Simulation summary

| Crystal | Space group | Case | Method | Bulk modulus [GPa] |
|---|---|---|---|---|
| scandium indium yttrium nitride Sc2InYN4 | #65 | - | DFT-PBE | 176 |
| ZnCo intermetallic | #221 | - | DFT-PBEsol | 184 |
| ScPtSb | F-43m | on the lattice of ScNiSb | DFT-r2SCAN | 219 |
| zinc-blende SiGe | F-43m | - | DFT-PBE | 75 |